Simulation summary

CH3N(CH)CH2CH2N(CH2)CH3 adsorbed on Al/Co-terminated CoAl(110); rev-vdW-DF2 (remark: some starts fell apart, so it may be short-lived); d(C_ads–Co_surf), shortest 1.89 Å; d(C_ads–Al_surf), shortest 2.22 Å; d(N_ads–Co_surf), shortest 2.04 Å; d(N_ads–Al_surf), shortest 2.15 Å; d(H_ads–Co_surf), shortest 1.70 Å; d_max(C-N) within the adsorbate 1.52 Å
substrate-free Hf0.5Zr0.5O2 film 6 cation layers thick, cut parallel to the (100) plane of the monoclinic P21/c crystal, Hf and Zr planes interleaved one by one, +1.5% applied biaxial strain, both faces bare; r2SCAN+rVV10 (remark: the same calculation in HSE06 missed its lab check; the k-mesh can miss a band edge); average bulk-referenced IP of the two surfaces 7.89 eV
F occupying the oxygen site in amorphous 1:4:1 In-Ga-Zn oxide, for EF at the conduction band minimum and ½F2 and ½O2 reservoirs, at the oxygen site formerly bound to gallium at 1.81 and 1.91 Å and indium at 2.12 Å; HSE06 (remark: a learned potential made the glass; not checked against measurements; one site in one model); E_form, charge state +1 -0.89 eV; E_form, charge state -1 0.76 eV
pseudomorphic niobium on iron (100); rev-vdW-DF2 (remark: the same calculation in r2SCAN+rVV10 missed its lab check on wetting); formation energy per atom of monolayer 1 relative to the unstrained bulk metal (negative = wetting) -0.11 eV; film growth energy per atom for monolayer 2, referenced to the relaxed bulk metal 0.14 eV; film growth energy per atom for monolayer 3, referenced to the relaxed bulk metal 0.18 eV; surface energy change Δγ at 1 ML, with the film metal referenced to its bulk -0.22 J m-2; ΔE_bury per atom (first ML beneath one substrate layer) 0.27 eV
Cl replacing Co at the Σ5 (310) symmetric tilt boundary about [001] in fluorite-structured CoSi2, solute concentration at the boundary of 1 atom/0.89 nm²; RPBE (remark: not checked against measurements); min E_seg vs. substitutional solute in bulk CoSi2 (E_seg < 0: segregation favored) -0.58 eV
HCN dissociation to CH + N on Ru(0001) with 9.8 preadsorbed CH per nm², periodic surface cell of 1.02 square nanometres; RPBE//rev-vdW-DF2 (remark: not checked against measurements); energy of reaction with all species adsorbed separately -0.58 eV
SiH on the Ni/Si-terminated NiSi(010) surface (b < a < c setting); r2SCAN+rVV10//rev-vdW-DF2 (remark: the same calculation in rev-vdW-DF2 missed its lab check); formation energy (reference species: SiH4(g), H2(g)) -0.91 eV
OH-terminated α-cristobalite SiO2(101) with 4.9 single Si-OH groups per nm², band of the umbrella of CH3 bonded to N (2 modes per cell) at the reacting site after the step O-Hf(C5H5)(NMe2)2* → O-HfH(C5H5)(NMe2)* + MeN=CH2 (earlier: HfCp(NMe2)3 binds at O-H and loses NMe2 as HNMe2), slab model with a cell area of 1.6 nm²; r2SCAN+rVV10 (remark: such values missed their lab check in r2SCAN+rVV10; the product may have lower forms); lower end of the band's harmonic frequency range 1427 cm-1; harmonic vibrational frequency of the band's highest mode 1455 cm-1